Computed values

r²SCAN+SOC run on tetragonal Ti5Te4 [#87] finished: density of states within about 0.2 eV of the Fermi level = 0.724 states/eV per atom
v2-sregTM run on tetragonal TiWN [#109], (110)-oriented surface, 6.0 Å film finished: density of states within about 0.2 eV of the Fermi level = 0.812 states/eV per atom